First-principles data

With optB88-vdW//rev-vdW-DF2, we obtain for decomposition of surface-bound Ru(CH3C(O)CHC(CH2)O) to adsorbed Ru and adsorbed CH3C(O)CHC(CH2)O on ruthenium (10-15) (remark: this method puts whole depositions too far uphill) a ΔE_rxn (species adsorbed separately) of 0.28 eV.